Computed values

Within r2SCAN+rVV10, LuBeGe [P-6m2] is found to have a bulk modulus B of 102 GPa.